| Formula | Space group | System | Functional | Remark | E_surf [J m-2] |
|---|---|---|---|---|---|
| tetragonal Ru4Ir4Co (110) | I4/mmm | 11.3 Å thick | vdW-DF2 | doubtful: it includes the strain energy of another functional's geometry | 2.38 |
| rhombohedral Pt2CuZn (11-20) | R-3m | 5.5 Å thick | r²SCAN | - | 1.78 |
| hexagonal RuB (10-10) | P63/mmc | 9.8 Å thick | r²SCAN | - | 2.19 |
| tetragonal CaRuNiGa2 (100) | I-4m2 | 6.2 Å thick | vdW-DF2 | doubtful: it includes the strain energy of another functional's geometry | 1.19 |